Calculated properties

[PET-OMat-S (machine-learned potential)] Zn2GeSiN4 (I-4), Bi substituting for Ge, 1 in 4: substitution energy = 4.18 eV
[GGA-PBEsol] cubic RhCoAl2 (Fm-3m), Ru_Co, 1 out of 8 (remark: doubtful): substitution energy = -0.46 eV
[MACE-MPA-0 (machine-learned potential)] chalcopyrite silver aluminium selenide, Zn_Ag, 1 out of 10: substitution energy = -0.03 eV
[HSE06 hybrid DFT] Cd2SSe (P-4m2), Te substituting for Se, 1 in 8 (remark: doubtful: it includes the strain energy of another functional's geometry): substitution energy = 0.50 eV
[r2SCAN+SOC] tetragonal Pd3Al (I4/mcm), Sn_Al, 1 out of 8 (remark: doubtful: it includes the strain energy of another functional's geometry): substitution energy = 0.79 eV
[r2SCAN+rVV10] K2NiF4-type C2S, Se_O (next to 2 Si), 1 out of 20: substitution energy = 8.24 eV
[MACE-MPA-0 (machine-learned potential)] γ-molybdenum monocarbide (P-6m2), Li_Mo, 1 out of 18: substitution energy = 2.33 eV
[GAM] palmierite-type Ba3Nb2O8, Hf_Nb, 1 out of 4: substitution energy = 1.82 eV
[PET-OMAD-S (machine-learned potential)] SnGe5Si2 (I-4), Al substituting for Sn, 1 in 5: substitution energy = -0.07 eV
[SOGGA] rhombohedral Ti5Al2C2N (R-3m), Hf_Ti (next to 3 C), 1 out of 20 (remark: doubtful: it includes the strain energy of another functional's geometry): substitution energy = 0.31 eV
[HSE06 hybrid DFT] trigonal HfZr3Sb2P2 (P3m1), Se_P (next to 3 Hf and 3 Zr), 1 out of 8: substitution energy = 0.74 eV
[r2SCAN+rVV10] hexagonal Ga3N2As (P6_3mc), Si_Ga (next to 4 N), 1 out of 24 (remark: doubtful): substitution energy = 0.46 eV
[DFT-LDA] orthorhombic lead(II,IV) oxide (Pbam), Ir_Pb (site 1 of 2), 1 out of 12 (remark: doubtful: it includes the strain energy of another functional's geometry): substitution energy = 0.47 eV
[r2SCAN meta-GGA] Cu2InMnSe4 (I-42m), Zn substituting for In, 1 in 4: substitution energy = 0.43 eV
[optB88-vdW] orthorhombic In3Ga3As5Sb (Pmm2), Bi_Sb, 1 out of 4 (remark: doubtful: it includes the strain energy of another functional's geometry): substitution energy = 0.40 eV
[r2SCAN+D3(BJ)-ATM] triclinic SrSi7P10 (P1), Ge_P (site 3 of 10), 1 out of 20 (remark: doubtful: it includes the strain energy of another functional's geometry): substitution energy = 1.53 eV